When selenium-site bismuth in ordered In$_{0.25}$Ga$_{0.75}$Te$_{0.75}$Se$_{0.25}$ (P3m1) (1 of 4 replaced) is calculated with BEEF-vdW (remark: doubtful: the moment doesn't fit the electron count, so bands are partly filled on this k-mesh), the net magnetic moment of the simulation cell (spin only) is 0.551 μB and the highest spin moment of any atom is 0.042 μB.
When the (010) surface of Sr6N2OF3 (C2/m) (5.6 Å film) is calculated with AM05, the γ$_{surf}$ is 1.11 J/m^2.
When the (10$\bar{1}$0) facet of HfZr$_2$C$_3$ (P$\bar{3}$m1) (5.7 Å thick) is calculated with PBEsol, the work function φ is 3.83 eV.
We ran PBEsol on a neutral aluminum vacancy in Ba$_3$Au$_4$Al$_4$ (I$\bar{4}$2m) (cell size N$_{atoms}$ = 33) and found that its electronic density of states near the Fermi level (within about 0.4 eV) is 0.606 states/eV per atom.